DFT results

compound & case & theory & remark & ⁷¹Ga NMR quadrupolar coupling parameter C_Q [MHz] \\
\hline
amorphous In-Ga-Zn oxide (In:Ga:Zn = 1:3:2) & Ga atom (bonded to 4 O at 1.79 to 1.90 Å), defect-free, quenched sample 5 & LAK on r²SCAN geometries & such values missed their lab check; a learned potential made the glass & -22.6 \\